Simulation summary

the reaction CH3OH* + Cl* → CH3O* + HCl* on Rh(100) by harmonic transition-state theory on r²SCAN+rVV10//rev-vdW-DF2 (remark: the same calculation in rev-vdW-DF2 missed its lab check on barriers; freeing the products takes more than this barrier; the path's real top is probably higher; only an estimate, as no saddle converged; a reactant or product has no intact minimum) → base-10 logarithm of the per-site forward rate constant in s⁻¹ at 200 °C and unit coverages -1.6, base-10 logarithm of the per-site forward rate constant in s⁻¹ at 300 °C and unit coverages 1.1, base-10 logarithm of the per-site forward rate constant in s⁻¹ at 400 °C and unit coverages 3.1
the reaction Ir(EtCp)(cod)* → Ir(cyclo[C(CHCH3)CHCHCHCH])(cod)* + H* on Ir(211), cod: 1,5-cyclooctadiene by harmonic transition-state theory on optB88-vdW//rev-vdW-DF2 (remark: the same calculation in rev-vdW-DF2 missed its lab check on barriers; an adsorbate's ring lies on the surface, and has nearly left its metal) → log10 of the forward rate constant in s⁻¹ at 200 °C 5.7, log10 of the forward rate constant in s⁻¹ at 300 °C 7.1, log10 of the forward rate constant in s⁻¹ at 400 °C 8.0, log10 of the reverse rate constant in s⁻¹ at 300 °C, per site at unit coverages -4.3
reaction Ru(dmbd)(CO)3* → Ru(CH3C(CH2)C(CH2)CH2)(CO)3* + H* on Ru(10-15), dmbd: 2,3-dimethylbutadiene by harmonic transition-state theory on r²SCAN+rVV10//rev-vdW-DF2 (remark: the same calculation in rev-vdW-DF2 missed its lab check on barriers; it probably has a faster way to split) → log10 of the forward rate constant in s⁻¹ at 200 °C 9.5, log10 of the forward rate constant in s⁻¹ at 300 °C 10.1, log10 of the forward rate constant in s⁻¹ at 400 °C 10.4, log10 of the reverse rate constant in s⁻¹ at 300 °C, per site at unit coverages 6.5